interstitial Bi atom in fluorinated silicate glass (SiOF) containing 7% F, total cell charge +3, mean over cells of the lowest-energy site by DFT-r2SCAN (remark: the glass is a bond-switching model) -> Bader charge on the Bi atom 2.15 e, total spin magnetic moment 0 μ_B